Simulation summary

With PBE0-D3(BJ), we obtain for the gas-phase reaction ZrCp2(OiPr)2 → ZrCp2H(OiPr) + Me2CO (remark: not checked against measurements) a one-step enthalpy of the transition state relative to the reactants at 298 K of 196.6 kJ/mol and a one-step activation entropy at 298 K and 1 bar of -10 J/(mol K).